First-principles data

initially bare Mo(100), after adsorbing 10.1 Cl per nm², 0.79 nm² cell by RPBE//r2SCAN+rVV10 (remark: r2SCAN+rVV10 missed its lab check on level shifts; r2SCAN+rVV10's magnetism here may be an artefact) -> work function 4.98 eV, change in work function from the unmodified surface 1.07 eV